Computed values

Q: What does LAK on r2SCAN geometries give for an O atom (bonded to 3 In and 1 Zn; 2.90 Å from the defect) at an O vacancy holding two H (charge +2; as one H on metal and a hydroxyl; the missing O was bonded to 3 In; nearest metals In at 2.1 Å, In at 2.1 Å, In at 2.2 Å, In at 3.0 Å and In at 3.5 Å) in a-In–Ga–Zn–O with cation ratio In:Ga:Zn = 4:1:1 (remark: such values missed their lab check; a learned potential made the glass; the structure isn't a minimum in HSE06)?
A: The ¹⁷O NMR quadrupolar coupling parameter C_Q is -3.17 MHz.

Task: estimate the HSE06 at r2SCAN's lattice result for the Si–O complex (Si_In–O_i) in bixbyite In2O3 (charge +1, C1 symmetry, local vibrational mode: the highest of 5 found about its light atoms, mainly a stretch of O-O) (remark: its lab check passed, but had no case like this).
Answer: harm. freq. 1039 1/cm